First-principles data

formula; symmetry; system; method; result
Ir₂Rh; I4/mmm, tetragonal; (100)-oriented surface, d_slab = 6.7 Å; r2SCAN meta-GGA; electron work function 4.67 eV
Sc2RuZn2; I4/mmm; (110) surface, 9.1 Å film; DFT (PBEsol); electron work function 4.09 eV
LaTiGe₃; P6₃/mmc, hexagonal; Gd_{La}, 1 out of 6; PBEsol+U; "D(E) averaged from about 0.4 eV below to about 0.4 eV above EF 0.317 states/eV per atom; spin polarization near EF 0.17 %; total spin magnetic moment of the cell 7.005 Bohr magnetons; largest local magnetic moment (spin contribution) 6.908 Bohr magnetons"
Sr₆NbO₈; I4/mmm, tetragonal; S_{O} (6-fold site), 1 out of 16; DFT (PBEsol); substitutional energy 3.24 eV